crystal, case, method, remark, result
transition state of the gas-phase abstraction CuI + SiH3 → Cu + SiH3I, doublet reaction channel, ωB97X-D3(BJ), -, imaginary frequency magnitude 216 cm-1; Cu–Si distance for the extra bond between the two reactants 2.44 angstrom; Cu–Si Mayer BO (additional inter-reactant bond) 0.59; total Hirshfeld charge of the reactant 1 fragment 0.04 e; total spin population on the atoms of the first reactant 0.77
the transition state of the gas-phase silylation SiH2I2 + SiH4 → SiH3SiH2I + HI, singlet path, ωB97X-D3(BJ), -, imaginary frequency magnitude 697 cm-1; Si–H distance for the extra bond between the two reactants 1.65 angstrom; Si–H Mayer BO (additional inter-reactant bond) 0.34; total Hirshfeld charge of the reactant 1 fragment -0.19 e
transition state for the insertion reaction Ta(CH₃)₃Cl₂ + SiH₂ → Ta(SiH₂CH₃)(CH₃)₂Cl₂ in the gas phase, on the S = 0 spin surface, ωB97X-D3(BJ), -, imaginary frequency magnitude 81 cm-1; total Hirshfeld charge of the reactant 1 fragment 0.09 e
transition state of the gas-phase ligand exchange SiH3N(CH3)2 + Al(N(CH3)2)3 → SiH2(N(CH3)2)2 + AlH(N(CH3)2)2, on the S = 0 spin surface, ωB97X-D3(BJ), -, imaginary frequency magnitude 126 cm-1; N–Al distance for the extra bond between the two reactants 2.00 angstrom; N–Al Mayer BO (additional inter-reactant bond) 0.55; Si–Al distance for the extra bond between the two reactants 2.58 angstrom; Si–Al Mayer BO (additional inter-reactant bond) 0.16; total Hirshfeld charge of the reactant 1 fragment 0.07 e
transition state of the gas-phase reaction CH3C(O)OH + Si(NH2)(OSiH3)3 → NH3 + Si(OSiH3)3(OC(O)(CH3)), singlet path; second reactant: a molecular model of an amino group on oxide; surface modeled: silicon oxynitride, ωB97X-D3(BJ), -, imaginary frequency magnitude 147 cm-1; total Hirshfeld charge of the reactant 1 fragment -0.13 e
activated complex through which Si₂H₆ oxidatively adds to Pt(CH₂CHCH₂)₂ in the gas phase to yield Pt(CH₂CHCH₂)₂(SiH₃)₂, on the S = 0 spin surface, ωB97X-D3(BJ), -, imaginary frequency magnitude 194 cm-1; total Hirshfeld charge of the reactant 1 fragment 0.25 e
the transition state of the gas-phase reaction Si(CH3)3(N(CH3)2) + Si(NH2)4 → Si(CH3)3(NHSi(NH2)3) + HN(CH3)2, singlet path; second reactant: a molecular model of an amino group; surface modeled: silicon nitride, ωB97X-D3(BJ), -, imaginary frequency magnitude 416 cm-1; total Hirshfeld charge of the reactant 1 fragment 0.21 e
transition state for the insertion reaction MoOCl₃ + SiCl₂ → MoO(SiCl₃)Cl₂ in the gas phase, "doublet path, step 2 of 2", ωB97X-D3(BJ), -, imaginary frequency magnitude 111 cm-1; total Hirshfeld charge of the reactant 1 fragment -0.10 e; total spin population on the atoms of the first reactant 0.98
IrF₆ + BCl₃ → IrClF₅ + BCl₂F ligand-exchange transition state in the gas phase, "quartet path, step 1 of 2", ωB97X-D3(BJ), -, imaginary frequency magnitude 132 cm-1; F–Cl distance for the extra bond between the two reactants 2.41 angstrom; F–Cl Mayer BO (additional inter-reactant bond) 0.16; total Hirshfeld charge of the reactant 1 fragment -0.20 e; total spin population on the atoms of the first reactant 2.12
TS for the abstraction MoBr₄ + SiH₃ → MoBr₃ + SiH₃Br in the gas phase, quartet path, ωB97X-D3(BJ), -, imaginary frequency magnitude 114 cm-1; Mo–Si distance for the extra bond between the two reactants 2.80 angstrom; Mo–Si Mayer BO (additional inter-reactant bond) 0.39; total Hirshfeld charge of the reactant 1 fragment -0.05 e; total spin population on the atoms of the first reactant 2.80
transition state of the gas-phase reaction MoO2Br2 + Si(OH)(CH3)(OSiH3)2 → MoO2(OSi(CH3)(OSiH3)2)Br + HBr, singlet path; second reactant: a molecular model of a silanol beside a methyl; surface modeled: a low-k organosilicate, ωB97X-D3(BJ), -, imaginary frequency magnitude 626 cm-1; total Hirshfeld charge of the reactant 1 fragment 0.03 e
the transition state of the gas-phase ligand exchange MoF6 + TiCl4 → MoClF5 + TiCl3F, "singlet path, step 2 of 2", ωB97X-D3(BJ), -, imaginary frequency magnitude 24 cm-1; total Hirshfeld charge of the reactant 1 fragment -0.01 e
transition state of the gas-phase protolysis Ir(EtCp)(cod) + HCl → Ir(cod)Cl + EtCpH, "singlet path; EtCpH: 1-ethylcyclopentadiene, cod: 1,5-cyclooctadiene", ωB97X-D3(BJ), -, imaginary frequency magnitude 310 cm-1; total Hirshfeld charge of the reactant 1 fragment 0.51 e
the transition state of the gas-phase ligand exchange AlH(CH3)2 + SiH2Cl2 → AlH(CH3)Cl + SiH2ClCH3, singlet path, ωB97X-D3(BJ), -, imaginary frequency magnitude 173 cm-1; Al–Si distance for the extra bond between the two reactants 2.81 angstrom; Al–Si Mayer BO (additional inter-reactant bond) 0.16; total Hirshfeld charge of the reactant 1 fragment 0.08 e
transition state of the gas-phase reaction Ru(cyclo[CHCHCHCHN])(EtCp) + Si(OH)4 → Ru(cyclo[CHCHCHCHN])(OSi(OH)3) + EtCpH, "singlet path; second reactant: a molecular model of a silanol, in a model with no Si-H; surface modeled: silica; EtCpH: 1-ethylcyclopentadiene", ωB97X-D3(BJ), -, imaginary frequency magnitude 1269 cm-1; total Hirshfeld charge of the reactant 1 fragment 0.24 e
saddle point for the gas-phase WO₂Cl₂ + SiH₂Cl₂ → WO(SiH₂ClO)Cl₃ addition, on the S = 0 spin surface, ωB97X-D3(BJ), -, imaginary frequency magnitude 150 cm-1; total Hirshfeld charge of the reactant 1 fragment 0.01 e
the transition state of the gas-phase insertion GeCl4 + SiF2 → GeCl3SiClF2, singlet path, ωB97X-D3(BJ), -, imaginary frequency magnitude 196 cm-1; total Hirshfeld charge of the reactant 1 fragment -0.01 e
activated complex through which H₂ oxidatively adds to MoCl₄ in the gas phase to yield MoH₂Cl₄, on the S = 0 spin surface, ωB97X-D3(BJ), -, imaginary frequency magnitude 75 cm-1; total Hirshfeld charge of the reactant 1 fragment 0.04 e
the transition state of the gas-phase addition MoOCl3 + H2 → MoH(OH)Cl3, doublet path, ωB97X-D3(BJ), -, imaginary frequency magnitude 1489 cm-1; Mo–H distance for the extra bond between the two reactants 1.87 angstrom; Mo–H Mayer BO (additional inter-reactant bond) 0.22; total Hirshfeld charge of the reactant 1 fragment -0.07 e; total spin population on the atoms of the first reactant 1.00
transition state of the gas-phase protolysis Cu(hfac)(vtms) + HCl → Cu(vtms)Cl + Hhfac, "singlet path; Hhfac: hexafluoroacetylacetone (enol), hfac: hexafluoroacetylacetonate, vtms: vinyltrimethylsilane, SiC5H12", ωB97X-D3(BJ), -, imaginary frequency magnitude 160 cm-1; total Hirshfeld charge of the reactant 1 fragment 0.05 e
transition state of the gas-phase reaction Ru(cyclo[CHCHCHCHN])(EtCp) + Si(NH2)4 → Ru(EtCp)(NH2) + Si(NH2)3(cyclo[NCHCHCHCH]), "singlet path, step 1 of 2; second reactant: a molecular model of an amino group; surface modeled: silicon nitride", ωB97X-D3(BJ), -, imaginary frequency magnitude 142 cm-1; total Hirshfeld charge of the reactant 1 fragment -0.02 e
MoBr₄ + AlH₃ → MoHBr₃ + AlH₂Br ligand-exchange transition state in the gas phase, triplet pathway, ωB97X-D3(BJ), -, imaginary frequency magnitude 34 cm-1; Mo–Al distance for the extra bond between the two reactants 2.99 angstrom; Mo–Al Mayer BO (additional inter-reactant bond) 0.21; Br–Al distance for the extra bond between the two reactants 2.50 angstrom; Br–Al Mayer BO (additional inter-reactant bond) 0.54; total Hirshfeld charge of the reactant 1 fragment 0.10 e
"TS(AlF₃ + SiH₄ → Al(SiH₃)F₂ + HF, gas-phase silylation)", on the S = 0 spin surface, ωB97X-D3(BJ), -, imaginary frequency magnitude 726 cm-1; Al–H distance for the extra bond between the two reactants 1.85 angstrom; Al–H Mayer BO (additional inter-reactant bond) 0.15; total Hirshfeld charge of the reactant 1 fragment -0.12 e
transition state of the gas-phase reaction HfCpCl3 + Si(NH2)(OSiH3)3 → Hf(NH2)CpCl2 + SiCl(OSiH3)3, singlet path; second reactant: a molecular model of an amino group on oxide; surface modeled: silicon oxynitride, ωB97X-D3(BJ), "another of the model's groups binds in the highest saddle, which may lie too low", imaginary frequency magnitude 34 cm-1; Hf–O distance for the extra bond between the two reactants 2.31 angstrom; Hf–O Mayer BO (additional inter-reactant bond) 0.32; total Hirshfeld charge of the reactant 1 fragment 0.03 e